Simulation summary

formula, symmetry, system, theory, calculated band gap [eV], expt.
RbAlC2O6, R-3, -, DD-r²SCANH, 9.33, -
InAgIrMg, F-43m, -, SCAN, 0.00, -
Bi2SrO4, C2/m, -, EV93, 2.95, -
white P, P-1, at 0.5 GPa, HSE06+D3(BJ), 3.06, "P (fibrous red phosphorus, P-1) at ambient pressure: band gap = 1.9 eV"
CdHgBi2As2, Pm, -, rev-vdW-DF2, 0.00, -
hexagonal ZnSe, -, +2% axial strain in the [1-100] direction, HSE, 2.39, "unstrained ZnSe (wurtzite, P63mc): band gap = 2.8 eV (0 K, direct)"
Al2Ti5Mg, Cmmm, -, SCAN, 0.00, -
SnS2, Fd-3m, "-3.6% strain along the [001] axis, no transverse cell relaxation", RS-DDH, 2.10, "SnS2 (P-3m1): band gap = 2.21 eV (single crystal, grown by chemical vapor transport)"
RuCu8, I4/mmm, -, N12, 0.00, -
ordered BeZnS0.5Te1.5, P-4m2, -, DD-RSH-CAM, 2.53, -
AlB4N5, I-4, +1.5% biaxial strain in the (001) plane, TM, 3.81, -
Cd3Se2Te, Pmm2, -, HSE, 1.35, -
Al4InN2As3, I-4m2, -, LAK, 0.00, -
ordered Mg0.25Hg0.75S, C2/m, -, HSE, 1.29, -
ordered ZnS0.75Te0.125Se0.125, Pm, -, GW (G0W0 from r²SCAN), 3.15, -
ordered Sn0.5Ge0.5O2, Pmmm, +4.5% axial strain in the [100] direction, DD-r²SCANH, 3.43, -